Calculated properties

Compound	Space group	Case	Theory	Remark	Result
Si₄₀O₄₀N₁₈C₁₀H₁₄ model of amorphous SiOCN with 11 at.% hydrogen	-	reaction Si-N + NH3 → Si-NH2 + H-N of one molecule with one Si-N bond, at one 1.8 Å bond picked for a low transition state, with the attacked Si bonded to 1 O, 2 N and 1 C, and the leaving N to 3 Si at angles of 111° and 131° to the bond, at the transition state	r²SCAN+rVV10	the glass is a bond-switching model	net charge on the attacked Si by Bader partitioning 3.06 e; Bader effective charge of the departing N atom -2.23 e; Bader charge of the molecule-derived N -1.50 e; QTAIM charge of the transferred H atom 0.51 e
amorphous Y2Si2O7	-	reaction Si-O + H2O → Si-OH + H-O of one molecule with one Si-O bond, at one 1.66 Å bond picked as typical, with the attacked Si bonded to 4 O, and the leaving O to 1 Si and 2 Y at angles of 99° and 126° to the bond, in the product	r²SCAN+rVV10	a learned potential made the glass; other bonds change too	net charge on the attacked Si by Bader partitioning 3.21 e; Bader effective charge of the departing O atom -1.37 e; Bader charge of the molecule-derived O -1.52 e; QTAIM charge of the transferred H atom 0.62 e
reaction Mo(CO)* → Mo* + CO* on Si-terminated hexagonal MoSi2(10-11)	-	-	RPBE//rev-vdW-DF2	an earlier saddle may be higher	reaction barrier measured from the adsorbed reactant 1.36 eV
self-trapped holes (a peroxide at charge +2) in amorphous Ga-Zn oxide (Ga:Zn = 1:5)	-	charge +2, as a peroxide ion, with O bonded to Zn at 1.99 Å, Zn at 2.07 Å, Zn at 2.08 Å, and O bonded to Zn at 2.08 Å, Zn at 2.13 Å, Zn at 2.16 Å	r2SCAN meta-GGA	a learned potential made the glass; the holes would rather be in the valence band	d(O–O) 1.512 Å; highest harmonic LVM wavenumber of the defect in a rigid host 775 cm-1; mean QTAIM charge of those O atoms -0.71 e
amorphous InGaZnO4 (cooled at 3 K/ps)	-	O atom (bonded to 3 In and 1 Zn at 1.97 to 2.27 Å), defect-free, quenched sample 4	r2SCAN meta-GGA	such values missed their lab check; a learned potential made the glass; the sign means little, as η is near 1	oxygen-17 quadrupolar coupling C_Q -2.29 MHz; EFG asymmetry parameter η 0.97
the reaction SiH2(CH3)2* → SiH(CH3)2* + H* on Mo(110)	-	-	r²SCAN+rVV10//rev-vdW-DF2	the same calculation in rev-vdW-DF2 missed its lab check; it probably has a faster way to split	reaction barrier measured from the adsorbed reactant 0.02 eV; apparent activation energy relative to the gas-phase reactant -2.39 eV
α-quartz SiO2	P3221	C on O's site next to P on Si's site, charge 0, spin 1/2, about C1 symmetry, nucleus: O with 2 Si at 1.61 to 1.63 Å, 2.81 Å from the atom with the most spin	HSE06 hybrid DFT	-	smallest-magnitude principal value of the ¹⁷O hyperfine tensor -0.25 MHz; intermediate-magnitude principal value of the ¹⁷O hyperfine tensor -0.34 MHz; largest-magnitude principal value of the ¹⁷O hyperfine tensor -13.1 MHz; core-polarisation term of the isotropic ¹⁷O HFCC 3.27 MHz
wurtzite aluminum nitride	-	H at an interstitial site adjacent to a missing N atom (Hᵢ–v_N), charge +1, spin 1/2, about C1 symmetry, nucleus: N with 4 Al at 1.86 to 1.89 Å, 1.86 Å from the atom with the most spin, mean of 2 alike	PBEsol on HSE06 geometries	this charge is never the stable one	isotropic ¹⁴N hfcc 16.3 MHz; ¹⁴N anisotropic hyperfine constant b (A∥ = a + 2b) 2.21 MHz; site spin magnetisation (Voronoi-cell integration) 0.050 electrons
gas-phase reaction Al(CH3CH(CH3)O)Cl2 → Al(CH3CH(CH2)O)Cl + HCl	-	-	PBE0-D3(BJ)	not checked against measurements	reaction enthalpy at 298 K 242.4 kJ mol⁻¹; reaction entropy at 298 K and 1 bar 136 J/(mol K)
SiH(NMe2)3 adsorbed on bare anatase TiO2(101)	-	coverage 0.86 per nm², reacted: its Si on 1 O, rearranged, and in the adsorbate 1 Si-H bond opened and 1 N-H bond formed	RPBE-D3//r²SCAN+rVV10	not checked against measurements; electrons probably enter the slab's conduction band, so it's sensitive to the cell and method; other products may be lower	energy change on reactive adsorption of the gas-phase molecule (negative if exothermic) -1.82 eV
gaseous PdH	-	name: palladium monohydride	binary-encounter-Bethe (BEB) theory on Hartree-Fock orbitals with an ωB97M-V threshold	not checked against measurements; Hartree-Fock's electronic state may differ from DFT's	electron-impact total ionization cross section (TICS) at 70 eV 6.22 Å²; electron-impact total ionization cross section (TICS) at 100 eV 6.12 Å²; electron-impact total ionization cross section (TICS) at 200 eV 5.07 Å²; electron-impact total ionization cross section (TICS) at 500 eV 3.12 Å²; electron-impact total ionization cross section (TICS) at 1000 eV 1.94 Å²
Ni(cyclo[CCHCHCHCH])(NO) adsorbed on Ni/Si-terminated NiSi(111)	-	-	rev-vdW-DF2	some starts fell apart, so it may be short-lived	d(Ni–N) in the adsorbate 2.05 Å; d(N–O) in the adsorbate 1.52 Å